Computed values

According to r2SCAN, tetragonal In2Ru2Zr3 [I4/mmm] (without spin polarization) has a volume of 19.9 Å³ per atom. According to r2SCAN, monoclinic Zn5MgO6 [C2/m] has a D_calc of 6.41 g/cm³, a signed distance to the hull of all other phases (positive above) of 84 meV atom⁻¹ and an atomization energy per atom of 3.95 eV per atom. At the r2SCAN level, B1 BeO shows a net magnetization of 0.00 μB/atom. At the r2SCAN level, rhombohedral CdTa3P2S2 [R-3m] shows a D_calc of 8.89 g/cm³, an atomization energy per atom of 5.65 eV per atom and a DOS at E_F of 0.356 per eV per atom. According to r²SCAN+rVV10, the trigonal Cu3Cs2O2Br (01-13) surface [P-3m1] (remark: may be polar) has a γ_surf of 0.59 J m⁻². At the r²SCAN+rVV10 level, monoclinic Ca3Li4Si2N6 [C2/c] shows a bulk elastic modulus of 104 GPa. At the r²SCAN+rVV10 level, tetragonal AlSr2Si2O6N [P-421m] shows a formation enthalpy of -3.08 eV per atom. According to r2SCAN, tetragonal AlGaTeO6 [P42nm] has a bulk elastic modulus of 221 GPa. According to r2SCAN, monoclinic SnGeO4 [P2/c] has a D_calc of 6.75 g/cm³ and an atomization energy per atom of 4.85 eV per atom. At the derived from HSE06, and from the study of a defect (r²SCAN+rVV10, against HSE06's band edges) level, a substitutional Ge impurity at the As site (Ge_As) in triclinic Bi7As9O24 [P1] shows a ΔE between dopant acceptor level E_A and nearest band edge of 1.80 eV. According to r²SCAN+rVV10, rhombohedral K3CuC4N4 [R3c] has a D_calc of 2.15 g/cm³, a signed distance to the hull of all other phases (positive above) of 63 meV atom⁻¹ and an atomization energy per atom of 5.08 eV per atom. When K3CuC4N4 (R3c) is measured, the density is 2.03 g/cm³. At the r2SCAN level, Tb2Sc2SnSiO [C2/m] shows a formation enthalpy of -1.55 eV per atom.